Simulation summary

r²SCAN+rVV10 run on MnP-type NiSi (Pnma), (001) surface, 11.0 Å film finished: density of states within about 0.2 eV of the Fermi level = 0.348 states/eV per atom
r²SCAN+D3(BJ) run on CuSiO3 (Pmma, No. 51), substitutional Sc impurity at the Cu site (Sc_Cu), dopant: Sc, 25% (remark: not the ground state) finished: largest spin moment on one atom = 0.668 μB
DFT (r2SCAN) run on Ni7Pd2Fe2Mn (P-4m2, No. 115), substitutional Co impurity at the Pd site (Co_Pd), substitution level 1/8 finished: lattice constant a = 3.606 Å, lattice constant c = 10.81 Å, mean distance from the doped site to its 12 nearest neighbours = 2.526 Å, change in volume per atom = -0.827 %
MACE-MPA-0 (machine-learned potential) run on AlScGa2In4O12 (P1, No. 1) finished: transverse speed of sound in a polycrystal = 2.181 km/s, elastic Debye temperature = 312.7 K
r²SCAN+rVV10 run on Ge2Te3 (P-31m, No. 162), atomically thin sheet, 2L finished: work function = 5.08 eV
PET-OMat-S (machine-learned potential) run on Pt4NiAlCo4 (Cmmm) finished: shear modulus (Hill average) = 91.35 GPa, Young's modulus (Hill average) = 233.2 GPa, highest zone-centre vibration of the computed cell = 308.9 cm⁻¹, Poisson's ratio (Hill average) = 0.276, longitudinal speed of sound in a polycrystal = 4.608 km/s, transverse speed of sound in a polycrystal = 2.563 km/s
DFT-PBEsol run on ScPb2BiO6 (P21/c) finished: theoretical widest gap near the Fermi level = 1.123 eV, theoretical gap between filled and empty levels = 1.123 eV
DFT (r2SCAN) run on Ru4MoTi5 (P4/mmm, No. 123) finished: formation energy = -0.69 eV/atom
DFT-PBEsol run on Ag3Ba5 (Fmmm, No. 69) finished: lattice constant a = 12.23 Å, lattice constant b = 12.24 Å, lattice constant c = 16.39 Å
DFT (r2SCAN) run on InPS2Se2 (P1, No. 1), substitutional Sn impurity at the In site (Sn_In), substitution level 1/6 finished: theoretical widest gap near the Fermi level = 1.067 eV, theoretical gap between filled and empty levels = 0.000 eV
vdW-DF-C09 run on Pt2Sr2SiGe5 (Amm2, No. 38) finished: density of states within about 0.4 eV of the Fermi level = 0.323 states/eV per atom
r²SCAN+rVV10 run on Ag5CuSn2 (Fmm2), Au substituting for Ag (site 2 of 5), 1 in 20 finished: density of states within about 0.4 eV of the Fermi level = 0.263 states/eV per atom
HSEsol run on LiAgMoO4 (I-4), (100) surface, 10.1 Å film finished: theoretical smallest direct gap = 4.482 eV
DFT (r2SCAN) run on In3GaPSb3 (Cm), (010) surface, 6.6 Å film finished: surface energy = 0.52 J/m2
DFT (r2SCAN) run on (11-20) Cu2CaS2 surface (P-3m1, No. 164), t_film = 15.4 Å finished: electron affinity = 2.44 eV
DFT-PBEsol run on CuNi2Pt4Co (P4mm, No. 99), substitutional Pd impurity at the Ni site (Pd_Ni) (site 2 of 2), dopant: Pd, 25% finished: density of states within about 0.4 eV of the Fermi level = 1.225 states/eV per atom, spin polarisation near the Fermi level = -32.42 %, net spin moment of the cell = 8.442 μB, largest spin moment on one atom = 1.954 μB
SOGGA run on Sn4Co3FeLa4N4 (I-42m, No. 121) finished: net magnetic moment = 0.21 μB/atom
DFT (r2SCAN) run on (11-20) Ru surface (R-3m, No. 166), t_film = 5.4 Å finished: theoretical band gap = 0.00 eV; vs observed: bulk Ru (hexagonal, P63/mmc): band gap 0 eV (a metal, no gap)
DFT-PBEsol run on Cu2FeSc8 (C2/m, No. 12) (remark: without LO-TO splitting) finished: highest zone-center phonon frequency = 272 cm-1
MVS run on ReMoTaSe6, substitutional Br impurity at the Se site (Br_Se) (next to 1 Mo and 2 Re) in a sheet, substitution level 1/18 finished: theoretical widest gap near the Fermi level = 0.492 eV, theoretical gap between filled and empty levels = 0.492 eV
HSE12s run on Y3IrPd2Al3 (P31m) finished: density of states within about 0.4 eV of the Fermi level = 0.560 states/eV per atom
DFT-PBEsol run on MgCo2Sn (P4/mmm), Ga substituting for Sn, 1 in 8 finished: density of states within about 0.4 eV of the Fermi level = 0.667 states/eV per atom, spin polarisation near the Fermi level = 0.06 %, net spin moment of the cell = 1.08 μB, largest spin moment on one atom = 0.083 μB
rMS-RPBEl run on TiBi2SrO6 (R3, No. 146) finished: theoretical widest gap near the Fermi level = 3.057 eV, theoretical gap between filled and empty levels = 3.057 eV
r²SCAN+rVV10 run on Ag3AsO4 (P-43n, No. 218), substitutional Hg impurity at the Ag site (Hg_Ag), substitution level 1/12 finished: density of states within about 0.4 eV of the Fermi level = 0.063 states/eV per atom